Simulation summary

Calculations on the band of the O-H stretch of hydrogen-bonded OH2 bonded to Mg (one mode per cell) at the reacting site before the step Mg-O-H* + Hf(NMe2)4 → Mg-O-Hf(NMe2)3* + HNMe2 (earlier: MgCp2 binds at O-H and loses Cp as CpH, then H2O replaces the grafted group's Cp with OH, releasing CpH) on (101) surface of α-cristobalite SiO₂ with 4.9 Q³ silanols/nm² (1.6 nm² supercell) with rev-vdW-DF2 (remark: other bonds also changed, which the equation doesn't show) yield an average interatomic distance in the bonds that stretch of 1.004 Å.